Relaxed structures from a DFT study of a recoiling F atom in AlF3; α-AlF3 structure, bonded to 2 Al, 176-atom cell at 0 K, towards that neighbour, 3° from pointing at a bonded neighbour, 124° from the c axis, on a line that passes 0.1 Å from the Al atom 1.8 Å ahead

They can include metastable forms, forms that only their symmetry keeps from distorting, and reference structures, such as a clean host or a free molecule. Many lattices were held, and may come from another functional. Learned potentials proposed many of the starting structures, and made any amorphous part.

A supercell after a recoil (44 Al and 132 F atoms), relaxed in r2SCAN:
176
Lattice="-7.2661 9.7886 4.1584 -4.8441 -11.1869 4.1584 2.422 4.1951 12.4751" pbc="T T T"
F -0.942 -1.289 0.914
Al -2.377 -1.526 1.993
F -1.393 -2.604 3.047
F -1.889 -0.091 3.007
F -3.785 1.597 3.022
F -1.332 2.412 3.035
F -4.323 4.077 3.036
F -3.779 -1.811 3.072
Al -4.778 -2.904 4.12
Al -2.382 1.276 4.081
Al -4.812 5.469 4.055
F -5.377 -10.039 5.002
F -2.81 -5.751 5.15
F -5.76 -4.04 5.15
F -3.337 -3.313 5.093
F -3.353 0.211 5.127
F -5.785 0.928 5.085
F -0.961 0.979 5.121
F -7.669 2.682 5.13
F -2.823 2.705 5.08
F -5.788 4.395 5.105
F -3.364 5.183 5.103
F -5.279 6.866 5.083
F -5.774 -7.444 5.155
F -5.092 -1.57 5.281
Al -4.895 -8.734 5.973
Al -7.23 -4.321 6.125
Al -7.235 4.095 6.142
Al -2.401 4.084 6.148
Al -4.825 8.255 6.126
Al -2.357 -4.343 6.164
Al -4.794 -0.095 6.188
Al 0.021 -0.138 6.157
F -8.69 -1.261 7.127
F -6.208 -5.448 7.201
F -3.861 -4.762 7.175
F -8.649 -4.644 7.179
F -6.789 -2.942 7.182
F -2.031 -2.932 7.211
F -1.402 -0.456 7.206
F -6.266 -0.415 7.172
F -9.313 1.258 7.163
F -4.349 1.331 7.156
F 0.46 1.255 7.198
F -6.237 3.025 7.167
F -1.406 2.99 7.154
F -8.676 3.767 7.176
F -3.82 3.791 7.188
F -6.787 5.482 7.189
F -1.917 5.495 7.151
F -3.837 7.176 7.175
F -6.254 7.952 7.177
F -3.823 -1.131 7.284
Al -7.262 -1.512 8.198
Al -9.668 2.678 8.201
Al -4.821 2.696 8.226
Al 0.003 2.652 8.235
Al -7.222 6.869 8.24
Al -2.4 6.872 8.232
Al -2.405 -1.513 8.278
Al -4.901 -5.502 8.387
F -7.811 -0.11 9.146
F -5.789 -6.795 9.206
F -3.451 -6.113 9.165
F -8.245 -2.616 9.242
F -10.68 -1.845 9.237
F -5.833 -1.827 9.221
F -5.847 1.594 9.163
F -8.272 2.312 9.219
F -0.452 4.071 9.232
F -3.369 5.748 9.247
F -5.863 9.986 9.214
F -3.411 -2.603 9.302
F -0.953 -1.875 9.251
F -2.833 -0.126 9.335
F -10.711 1.618 9.319
F -1.004 1.602 9.286
F 1.448 2.342 9.259
F -3.402 2.365 9.276
F -5.264 4.083 9.268
F -8.187 5.777 9.301
F -5.781 6.568 9.272
F -7.699 8.262 9.273
F -5.348 -4.21 9.38
Al -7.242 1.225 10.259
Al 0.031 5.45 10.281
Al -4.8 5.462 10.315
Al -4.847 -2.769 10.398
Al -2.458 1.285 10.373
F -6.231 -0.017 10.964
F -6.84 2.732 11.164
F -3.841 -7.462 11.32
F -1.429 -3.253 11.318
F -9.264 -1.513 11.297
F -4.41 -1.416 11.347
F -11.121 0.282 11.319
F -8.681 0.93 11.316
F 1.006 4.288 11.272
F -1.385 5.161 11.34
F -4.341 6.858 11.348
F -6.235 8.56 11.325
F -3.873 -3.947 11.383
F -6.298 -3.166 11.389
F -1.431 0.213 11.389
F -3.927 1.057 11.391
F -1.952 2.687 11.376
F -8.67 4.404 11.387
F -3.804 4.392 11.36
F -6.224 5.152 11.361
F -3.82 9.339 11.374
Al -2.413 -4.334 12.365
Al -9.648 -0.138 12.372
Al 0.015 -0.126 12.393
Al -7.194 4.001 12.372
Al -2.366 4.096 12.406
Al -4.806 8.243 12.384
Al -5.062 0.066 12.473
F -6.456 1.073 12.912
F -3.329 -0.677 13.238
F -3.388 -5.456 13.393
F -5.796 -4.63 13.421
F -5.825 -1.292 13.424
F -8.313 -0.543 13.445
F -10.125 1.258 13.393
F -0.419 1.269 13.449
F -8.27 2.992 13.395
F -5.758 3.605 13.358
F -0.895 3.788 13.423
F -2.8 5.524 13.415
F -5.786 7.167 13.433
F -0.917 7.185 13.447
F -3.365 7.973 13.44
F -5.296 9.633 13.412
F -7.73 -2.976 13.468
F -2.769 -3.038 13.511
F -0.897 -1.232 13.472
F -3.294 3.108 13.531
F -7.603 5.413 13.451
F -4.485 1.09 13.878
Al -2.415 -1.518 14.418
Al -9.666 2.635 14.443
Al -4.823 11.013 14.425
Al -7.242 -1.551 14.459
Al -4.748 2.671 14.533
Al -7.235 6.849 14.465
Al -2.378 6.889 14.475
F -2.066 -0.053 15.442
F -9.299 4.076 15.428
F -4.431 4.185 15.444
F -4.334 -4.363 15.526
F -6.26 -2.651 15.518
F -3.834 -1.863 15.502
F -6.786 -0.16 15.493
F -8.677 1.57 15.476
F -6.243 2.346 15.491
F -3.798 6.597 15.534
F -6.823 8.277 15.486
F -3.814 9.94 15.469
F -6.248 10.737 15.494
F -4.321 12.39 15.456
F -1.429 -2.547 15.557
F -6.26 5.831 15.553
F -3.82 1.891 15.873
Al -4.816 -2.932 16.521
Al -7.23 1.244 16.5
Al -4.825 13.743 16.453
Al -4.811 5.498 16.557
F -8.24 0.153 17.538
F -8.22 5.078 17.508
F -5.225 -1.547 17.594
F -5.806 0.926 17.565
F -7.69 2.629 17.551
F -5.793 4.388 17.59
F -5.781 9.368 17.565
Al -7.249 4.034 18.58
F -8.701 3.704 19.622

A supercell after a recoil (44 Al and 132 F atoms), relaxed in r2SCAN:
176
Lattice="-7.2661 9.7886 4.1584 -4.8441 -11.1869 4.1584 2.422 4.1951 12.4751" pbc="T T T"
F -0.944 -1.287 0.923
Al -2.377 -1.525 2.003
F -1.893 -0.089 3.015
F -3.786 1.596 3.027
F -1.349 2.415 3.044
F -4.331 4.069 3.045
F -1.394 -2.603 3.055
F -3.782 -1.803 3.077
Al -4.784 -2.901 4.115
Al -2.385 1.277 4.092
Al -4.812 5.463 4.068
F -5.377 -10.04 5.017
F -5.773 -4.024 5.147
F -3.354 -3.269 5.12
F -3.36 0.211 5.139
F -5.782 0.954 5.105
F -0.957 0.981 5.126
F -7.664 2.68 5.14
F -2.83 2.698 5.098
F -5.785 4.389 5.126
F -3.362 5.176 5.111
F -5.266 6.865 5.094
F -3.459 -8.157 5.198
F -5.792 -7.447 5.174
F -2.792 -5.737 5.172
F -5.167 -1.536 5.219
Al -4.904 -8.734 5.991
Al -7.237 -4.311 6.134
Al -4.817 8.257 6.138
Al -2.374 -4.313 6.17
Al -4.805 -0.096 6.195
Al 0.026 -0.13 6.167
Al -7.228 4.082 6.171
Al -2.401 4.081 6.161
F -6.218 -5.442 7.206
F -3.888 -4.726 7.177
F -8.657 -4.649 7.181
F -6.815 -2.93 7.18
F -2.01 -2.891 7.194
F -8.686 -1.237 7.176
F -6.263 -0.412 7.187
F -1.397 -0.431 7.216
F -9.311 1.255 7.182
F -4.366 1.313 7.204
F 0.481 1.269 7.197
F -6.236 3.007 7.21
F -1.391 2.994 7.158
F -8.662 3.758 7.199
F -3.817 3.778 7.205
F -6.783 5.478 7.207
F -1.913 5.496 7.162
F -3.819 7.182 7.186
F -6.252 7.947 7.178
F -3.822 -1.153 7.258
Al -7.243 -1.495 8.241
Al 0.024 2.667 8.232
Al -2.383 6.884 8.237
Al -2.397 -1.508 8.272
Al -9.627 2.662 8.251
Al -4.823 2.693 8.273
Al -7.221 6.871 8.25
Al -4.904 -5.507 8.384
F -5.79 -6.808 9.199
F -3.442 -6.11 9.154
F -5.763 -1.92 9.157
F -10.674 -1.846 9.249
F -7.734 -0.116 9.229
F -8.257 2.243 9.241
F -0.441 4.077 9.239
F -5.844 9.987 9.244
F -8.226 -2.611 9.276
F -3.375 -2.63 9.29
F -0.945 -1.853 9.266
F -2.833 -0.123 9.322
F -5.781 1.618 9.319
F -0.974 1.6 9.279
F -3.366 2.384 9.283
F -5.245 4.113 9.284
F -8.191 5.791 9.312
F -3.356 5.776 9.267
F -5.773 6.592 9.277
F -7.694 8.274 9.278
F -5.341 -4.251 9.416
Al -4.796 5.491 10.328
Al 0.035 5.453 10.295
Al -4.803 -2.798 10.398
Al -2.417 1.287 10.351
Al -7.119 1.192 10.49
F -6.064 -0.311 10.838
F -6.934 2.966 11.041
F -3.827 -7.436 11.327
F -1.412 -3.234 11.345
F -9.272 -1.52 11.328
F -11.149 0.264 11.345
F -8.72 0.918 11.312
F 1.008 4.292 11.286
F -6.234 8.565 11.339
F -3.849 -4.007 11.371
F -6.253 -3.154 11.41
F -4.221 -1.528 11.42
F -1.408 0.21 11.379
F -3.879 1.028 11.372
F -1.94 2.685 11.373
F -3.813 4.399 11.372
F -1.387 5.157 11.351
F -6.219 5.265 11.403
F -4.31 6.887 11.351
F -3.817 9.36 11.373
F -8.73 4.499 11.465
Al -5 -0.014 12.344
F -6.488 1.165 12.293
Al -2.398 -4.325 12.38
Al -9.667 -0.132 12.381
Al 0.03 -0.121 12.406
Al -7.215 4.082 12.362
Al -2.375 4.083 12.41
Al -4.801 8.255 12.391
F -5.781 3.621 13.347
F -3.377 -5.44 13.415
F -5.788 -4.62 13.436
F -5.867 -1.211 13.372
F -8.287 -0.477 13.441
F -3.355 -0.548 13.364
F -10.129 1.269 13.407
F -8.252 2.995 13.384
F -0.911 3.78 13.434
F -2.813 5.498 13.435
F -5.779 7.18 13.445
F -0.935 7.187 13.438
F -3.361 7.975 13.444
F -5.29 9.643 13.42
F -5.803 12.14 13.424
F -2.785 -2.991 13.494
F -7.717 -2.943 13.459
F -0.912 -1.224 13.461
F -0.419 1.271 13.456
F -3.32 3.042 13.501
F -7.611 5.438 13.487
F -4.864 1.119 13.775
Al -2.395 -1.509 14.45
Al -9.654 2.657 14.44
Al -4.814 11.019 14.435
Al -7.247 -1.526 14.456
Al -4.774 2.68 14.516
Al -7.225 6.87 14.485
Al -2.382 6.881 14.479
F -9.262 4.083 15.439
F -4.338 -4.356 15.537
F -6.237 -2.612 15.495
F -3.812 -1.859 15.53
F -6.79 -0.124 15.475
F -1.992 -0.074 15.49
F -8.675 1.586 15.484
F -6.263 2.381 15.502
F -4.406 4.148 15.474
F -3.803 6.582 15.532
F -6.795 8.284 15.504
F -3.815 9.938 15.481
F -6.237 10.747 15.508
F -4.313 12.395 15.465
F -1.397 -2.553 15.571
F -6.246 5.823 15.557
F -3.804 1.77 15.729
Al -4.815 -2.924 16.532
Al -7.235 1.264 16.515
Al -4.82 13.747 16.467
Al -4.808 5.491 16.571
F -8.232 0.154 17.542
F -8.217 5.091 17.534
F -5.232 -1.54 17.598
F -5.806 0.934 17.559
F -7.685 2.635 17.582
F -5.789 4.384 17.604
F -5.78 9.365 17.59
Al -7.241 4.042 18.612
F -8.703 3.709 19.639
